compound, case, functional, remark, result
hydroxylated (0001) slab of hexagonal La2O3 (OH coverage: 10.0 nm⁻²), "Mo atom (bonded to 6 F, and to O of the surface) of intact adsorbed MoF6, surface coverage 0.83 nm⁻²", PBEsol ΔSCF on r²SCAN+rVV10 geometries, "not checked against measurements; one of several forms of this termination; the surface is metastable, as it has a lower form; a bond of the surface opens; a little less sure, as it converged slowly; less sure for a transition metal in a compound", shift in Mo 3d5/2 core ionisation energy relative to molybdenum attached to 6 F in MoF6 gas -6.05 eV
"NH2- and NH-covered beta-phase Si3N4(0001) (6.0 and 6.0 per nm², respectively)", "Mo atom (in a molecule with no bond to the surface; bonded to 4 N) of intact adsorbed Mo(NtBu)2(NMe2)2, surface coverage 0.67 nm⁻²", PBEsol ΔSCF on r²SCAN+rVV10 geometries, not checked against measurements; less sure for a transition metal in a compound, core-level Mo 3d5/2 binding-energy shift (relative to Mo bonded to 4 N in gaseous Mo(NtBu)2(NMe2)2) -0.52 eV
adsorbate-free Al (111) facet, "Mo atom (in F4Mo; bonded to 4 F, and to Al of the surface) of reacted MoF6 (split into F4Mo (on Al) and 2 × F (on Al)), surface coverage 0.91 nm⁻²", r²SCAN ΔSCF on r²SCAN+rVV10 geometries, not checked against measurements; other products may be lower; less sure for a transition metal in a compound, "shift in Mo 3d5/2 core ionisation energy (binding energy plus adsorbate-free surface work function) relative to molybdenum attached to 6 F in MoF6 gas -11.12 eV; molybdenum 3d5/2 chemical shift (initial-state part, relative to molybdenum bonded to 6 F in MoF6 vapour, after adding the work function of the surface without adsorbates) -6.32 eV; final-state (FS) term of the Mo 3d5/2 CLS (ref. Mo bound to 6 F in MoF6 gas, adsorbate-free surface WF added) -4.80 eV"
amorphous SiO2 surface at a coverage of 4.1 F atoms per nm², "Mo atom (in C8H24MoN4; bonded to 4 N, and to 2 O of the surface) of reacted Mo(NMe2)4 (inserted into a surface Si-O bond), surface coverage 0.69 nm⁻²", r²SCAN ΔSCF on r²SCAN+rVV10 geometries, "not checked against measurements; one small patch, and a learned potential made the glass; the surface is metastable, as it has a lower form; other products may be lower; less sure for a transition metal in a compound", core-level Mo 3d5/2 binding-energy shift (relative to Mo bonded to 4 N in gaseous Mo(NMe2)4) 0.63 eV; initial-state part of the Mo 3d5/2 shift (relative to Mo bonded to 4 N in gaseous Mo(NMe2)4) 1.37 eV; final-state (screening) part of the Mo 3d5/2 shift (relative to Mo bonded to 4 N in gaseous Mo(NMe2)4) -0.74 eV